* Pt4Si5V (space group P3m1), under biaxial strain of +2.4% in the (0001) plane: r2SCAN+SOC volume 16.6 Å³/atom
* Fe6Ni2Pt (space group P-3m1): DFT-PBEsol volume 11.8 Å³/atom
* MoSeTe (space group Pmn2_1): DFT-r2SCAN formation energy -0.25 eV/atom
* As4In2SnZn (space group I-42m): PET-OMat-S (machine-learned potential) formation energy -0.20 eV/atom
* Ag2S4SiZn (space group Pc): B3PW91 theoretical band gap 3.26 eV [experiment: band gap = 3.28 eV (monoclinic, direct)]
* GdInSe2 (space group R-3m): MACE-MPA-0 (machine-learned potential) bulk modulus 31 GPa
* HfNiSi4Zr2 (space group Pm), under biaxial strain of -0.75% in the (010) plane: DFT-PBEsol volume 16.0 Å³/atom
* NaCaAs (space group F-43m): DFT-HSE06 theoretical band gap 2.31 eV